DFT results

When substitutional Ta on the Nb site in orthorhombic NbN in Amm2 (under -1.2% of biaxial strain in the (10-10) plane, 12.5% Ta) is calculated with DFT-PBE, the DOS near E_F (about ±0.4 eV) is 0.124 states/eV per atom.

When trigonal WVS₂Se₂ in P3m1 is calculated with DFT (LDA), the DOS near E_F (about ±0.4 eV) is 0.353 states/eV per atom, the spin polarization near E_F is -10.26 % and the maximum site-projected spin moment is 0.770 μ_B.

When N substituting for O in IrO2 in P42/mnm (1 in 16) is calculated with DFT-PBE, the DOS near E_F (about ±0.4 eV) is 0.465 states/eV per atom.

When orthorhombic FeCoB in Ima2 is calculated with DFT-r2SCAN, the DOS near E_F (about ±0.4 eV) is 0.510 states/eV per atom, the spin polarization near E_F is -50.31 % and the maximum site-projected spin moment is 2.419 μ_B.